Calculated properties

With TM, we obtain for InCuSeS in Cc, #9 (remark: doubtful: it includes the strain energy of another functional's geometry) a mixing energy relative to CuInSe2 and CuInS2 in the I-42d structure of 0.806 meV per atom. With r²SCAN, we obtain for copper incorporated on the zinc sublattice (site 4 of 5) in ordered Mg0.375Zn0.625S0.625Se0.375 in Pm, #6 (1 in 10) a substitution energy of 1.76 eV. With SG4, we obtain for GaCu2AgS4 in Pmn21, #31 a DOS near EF (about ±0.4 eV) of 0.655 states/eV per atom. With GGA-PBEsol, we obtain for the (010) face of copper germanium sulfide (Cu2GeS3) in Fdd2, #43 (11.2 Å film) an E_vac − E_CBM of 4.61 eV. Calculations on a (100)-oriented film of Pt2HfScSr (about 9 Å thick, with Ir for the outermost Pt) with GGA-PBEsol yield a DOS near EF (about ±0.2 eV) of 0.813 states/eV per atom. With r²SCAN, we obtain for NbTiCAs in P-3m1, #164 a DOS near EF (about ±0.2 eV) of 0.245 states/eV per atom. Calculations on the ordered AlP0.5As0.25Sb0.25(11-20) surface in P3m1, #156 (10.0 Å film) with r²SCAN yield an IP of 5.19 eV. Calculations on the InPd2Pu2(101) surface in P4/mbm, #127 (5.2 Å film) with LDA (remark: not the ground state) yield a net magnetization of 2.28 μB per atom. Calculations on the IrLaMgGe2(100) surface in I-4m2, #119 (8.3 Å film) with r²SCAN+SOC (remark: doubtful: it includes the strain energy of another functional's geometry) yield a surface energy of 1.28 J m⁻². With HSE, we obtain for tin incorporated on the gallium sublattice (site 1 of 3) in Ga3In3P5As in Pm, #6 (1 in 6) (remark: doubtful) a theoretical max. energy gap near EF of 0.738 eV. With HSE, we obtain for the AlGa4InSb6(010) surface in Cm, #8 (6.5 Å film) a surface energy of 0.45 J m⁻². Calculations on In3Al2N2P3 in R3m with GGA-PBEsol yield a wavenumber of the lowest-lying optical phonon at the Brillouin zone centre (negative if imaginary) of 39.40 cm⁻¹. Calculations on iridium incorporated on the platinum sublattice in In3Pt2 in P-3m1, #164 (1 in 12) with GGA-PBEsol yield a DOS near EF (about ±0.4 eV) of 0.250 states/eV per atom. Calculations on the NiCo2VSi5(11-20) surface in P3m1, #156 (5.6 Å film) with BEEF-vdW (remark: doubtful: it includes the strain energy of another functional's geometry) yield a surface energy of 1.95 J m⁻². Calculations on the CdLiCsTe2(100) surface in I-4m2, #119 (4.6 Å film) with PET-OMat-S (machine-learned potential) yield a surface energy of 0.22 J m⁻². With r²SCAN, we obtain for SnZn4Sc3Si in P-6, #174 a polycrystalline shear wave velocity of 3.350 km/s and a Debye temperature ΘD from the average sound velocity of 423.8 K.